A Zn atom (bonded to 5 O; 3.16 Å from the defect) at interstitial H (charge -1; as H on metal; nearest metals Ga at 1.6 Å, Zn at 1.8 Å, Zn at 2.9 Å, Zn at 3.2 Å and Zn at 3.3 Å) in amorphous InGaZnO4 was studied in r2SCAN (remark: such values missed their lab check; a learned potential made the glass; the structure isn't a minimum in HSE06; usually not the lowest form at this charge), where its electric quadrupole interaction constant C_Q(⁶⁷Zn) equals -18.4 MHz and its EFG asymmetry parameter η equals 0.25.